1. Si, F-Bi pair (Fᵢ–Bi_{Si}), charge 0, atom: Bi with 4 Si at 2.62 to 2.75 Å, part of the defect: r²SCAN ΔSCF (remark: such values missed their lab check, which had only other elements; one k-point can split like atoms by about 0.3 eV; the frozen core may make Bi's shifts too large) Bi 4f binding energy minus that of bismuth substituting for silicon in charge state +1 -0.63 eV, initial-state contribution to the Bi 4f core-level shift relative to substitutional Bi on the Si site in charge state +1 -0.63 eV, final-state screening term in ΔEB(Bi 4f) relative to Bi_Si(q = +1) 0.00 eV